RPBE on rescaled r2SCAN geometries gives the V_Si–Ar complex in cubic Ni3Si (No. 221) (Ar next to 12 Ni, including the vacancy's formation, Ar taken from Ar gas, removed Si referred to the pure element) (remark: not checked against measurements) a solution energy without ZPE correction of 8.74 eV and an impurity solution energy after r2SCAN zero-point correction of 8.77 eV. DFT (r2SCAN) gives the complex formed by Ga-site Si and P-site N (Si_Ga–N_P) in zinc-blende GaP (No. 216) (charge -1, Cs symmetry, local vibrational mode: the 3rd highest of 8, in a phonon gap) a kinetic energy distribution (KED) fraction for the Si atom in the defect of 0.15, a largest single-atom fractional contribution to the kinetic energy of the mode among 3 nearby phosphorus atoms of 0.10, a fractional contribution of a nearby phosphorus atom to the kinetic energy of the mode (2nd highest of 3 such contributions) of 0.07, a squared amplitude of the normalized mass-weighted eigenvector on a nearby P atom (3rd largest value among 3 such atoms) of 0.06, a kinetic energy distribution (KED) fraction for the N atom in the defect of 0.06 and a fractional contribution to the mode kinetic energy from a Ga neighbour 2.48 Å away from the Si of the defect of 0.04. hybrid DFT (HSE06) predicts that Al on Sn's site next to Nb on Sn's site in rutile SnO2 (P42/mnm) (charge +1, spin 1/2, about Cs symmetry, nucleus: Sn with 6 O at 2.03 to 2.25 Å, 2.25 Å from the atom with the most spin) has a spin-up minus spin-down electron count in the atom's Voronoi cell of -0.006 electrons, a net s-electron spin within the atom's projector augmented-wave sphere of -0.002 electrons, a p contribution to the site's PAW-sphere spin magnetisation of -0.005 electrons and a d-orbital spin population in the atom's PAW sphere of -0.003 electrons. hybrid DFT (HSE06) predicts that the complex formed by Ga-site Mg and Ga-site In (Mg_Ga–In_Ga) in monoclinic Ga2O3 (charge +1, spin 1, on the Ga site with 6 O at a mean 2.00 Å and the Ga site with 6 O at a mean 2.00 Å, about C1 symmetry, nucleus: Ga with 4 O at 1.81 to 1.92 Å, 1.92 Å from the atom with the most spin) (remark: the isotropic part lacks core polarization) has a smallest-magnitude principal value of the ⁶⁹Ga hyperfine tensor of -36.9 MHz, an intermediate-magnitude principal value of the ⁶⁹Ga hyperfine tensor of -39.2 MHz and a largest-magnitude principal value of the ⁶⁹Ga hyperfine tensor of -41.0 MHz. transition-state theory on r2SCAN+rVV10 predicts that one H2 molecule in non-crystalline Ta3N5 (at one cell's bottleneck, in a ring of 4 Ta and 4 N atoms, centred 1.9 Å from the nearest atom of the undisturbed glass, closest contact H to N 1.90 Å) (remark: not checked against measurements; a learned potential made the glass; bonds of the glass change; for the intact gas, which may also react with the glass; uncertain by an order of magnitude or more; a real film may be far more permeable) has a log10 of that cell's dilute-gas permeability in mol/(m s Pa) at 25 °C of -41.7, a log10 of that cell's dilute-gas permeability in mol/(m s Pa) at 200 °C of -31.4 and a log10 of that cell's dilute-gas permeability in mol/(m s Pa) at 400 °C of -26.1. HSE06 on r2SCAN geometries predicts that the 3C polytype of SiC (F-43m) in which lead substitutes for 1.56% of the carbon atoms (7.6×10²⁰ dopants per cm³) (periodic array of neutral dopants, at the undoped r2SCAN lattice, no spin-orbit coupling) (remark: not checked against measurements) has a folding-corrected conduction band slope dE/dk relative to the undoped band's, at the energy one electron per dopant would fill up to of 1.01, a spectral weight of the unfolded conduction band at the level corresponding to one electron per dopant of 89 %, a proportion of conduction-band wavefunction weight on Pb sites at EF assuming one electron per dopant of 3.2 % and a projected weight of the undoped conduction band on the atom to be replaced, at the level one electron per dopant would reach of 0.4 %. PBEsol on HSE06 geometries gives Nb on Hf's site next to Y on Hf's site in monoclinic HfO2 (P21/c) (charge -1, spin 1/2, about C1 symmetry, nucleus: Nb with 7 O at 2.00 to 2.26 Å, part of the defect and with the most spin) a spin-up minus spin-down electron count in the atom's Voronoi cell of 0.674 electrons. optB88-vdW//rev-vdW-DF2 predicts that OH/Ir(211) with 1.6 acac nm⁻² preadsorbed (1.82 nm² cell, acac: acetylacetonate) (remark: the same calculation in rev-vdW-DF2 missed its lab check on clean surfaces; the layer has a lower arrangement that the search missed; the search may have missed a lower arrangement of the layer; the clean surface's cell may differ in width) has a shift in adsorption energy vs. the clean surface (positive if weaker) of 0.08 eV. r2SCAN+rVV10//rev-vdW-DF2 gives the reaction Ti(NH3)CpCl* → TiCpCl* + NH3* on N/Ti-terminated TiN(100) (remark: this method puts whole depositions too far uphill) a reaction energy with each species adsorbed separately of -0.17 eV. HSE06 on r2SCAN geometries predicts that a Ga atom (bonded to 4 O; to 5 O without the defect; 3.63 Å from the defect) at interstitial H (charge +1; as a hydroxyl; nearest metals Ga at 2.2 Å, Ga at 2.4 Å, Ga at 2.5 Å, In at 2.9 Å and Ga at 3.3 Å) in amorphous In-Ga oxide (In:Ga = 1:2) (remark: such values missed their lab check; a learned potential made the glass) has a gallium-71 quadrupolar coupling C_Q of 25.8 MHz. r2SCAN on HSE06 geometries gives interstitial Ir in α-quartz SiO2 (P3221) (charge 0, spin 1/2, about C1 symmetry, nucleus: O with 2 Si at 1.61 to 1.62 Å, 3.37 Å from the atom with the most spin) (remark: in a test radical the isotropic part was over 25% off the all-electron value) a ¹⁷O isotropic hyperfine coupling constant of -3.16 MHz and a uniaxial hyperfine constant b of the oxygen-17 nucleus (A∥ = a + 2b) of -1.40 MHz. HSE06 ΔSCF on r2SCAN geometries gives the nearest metal to an H on metal at an O vacancy holding one H (charge -1; with two electrons trapped on metals) in amorphous oxide of In and Ga in the atomic ratio 3:1 (remark: not checked against measurements; a learned potential made the glass; without the cell's charged background, about 0.2 eV higher per unit of positive charge; most sites may ionize in a larger cell; some sites aren't minima in HSE06; some sites include a lasting rearrangement of the glass; most sites are probably less stable than at charge +1) an average Ga 2p binding energy shift for 7 sites occupied by Ga, with respect to the Ga average in the defect-free film of -0.05 eV, a Ga 2p BE shift vs. the defect-free film's Ga mean (lowest of 7 Ga sites) of -0.25 eV and a ΔBE(Ga 2p) relative to the Ga mean in the defect-free film (max of 7 Ga sites) of 0.16 eV. collision-limit rate theory on PW6B95-D3(BJ)//ωB97X-D3(BJ) predicts that the gas-phase ligand exchange MgCp2 + AlH3 → MgHCp + AlH2Cp (remark: not checked against measurements; no saddle was found, and the real rate may be far lower) has a log10 rate constant (upper bound, cm3 molecule-1 s-1, 100 °C, high-P limit) of -14.5, a log10 rate constant (upper bound, cm3 molecule-1 s-1, 200 °C, high-P limit) of -13.0, a log10 rate constant (upper bound, cm3 molecule-1 s-1, 300 °C, high-P limit) of -11.9 and a log10 rate constant (upper bound, cm3 molecule-1 s-1, 400 °C, high-P limit) of -11.2. RPBE ΔSCF on r2SCAN+rVV10 geometries predicts that a C atom (bonded to H and 2 C, and to Ru of the surface; one of 3 alike) of intact adsorbed aniline on clean Ru(0001) (coverage 0.99 per nm²) (remark: not checked against measurements) has a core-level C 1s binding-energy shift (relative to C bonded to H and 2 C in gaseous aniline, a mean over 3 such atoms, after adding the adsorbate-free surface's work function) of -0.30 eV. DFT (r2SCAN) predicts that interstitial C (C_i) in cubic GaAs (net spin 1 μB at charge +1 and 2 μB at charge 0, in a metastable form at charge +1) (remark: the spin is unsure; this method missed its lab check) has a (+/0) charge transition level above the VBM of 0.06 eV and a (+/0) charge transition level below the CBM of 0.90 eV. hybrid DFT (HSE06) predicts that the complex formed by a vacancy on the N sublattice and Al-site B (V_N–B_Al) in wurtzite AlN (No. 186) (net spin 0 μB at charge +1 and 1 μB at charge 0) (remark: such values missed their lab check) has an emission FWHM at 0 K for hole capture in charge state 0 of 0.68 eV.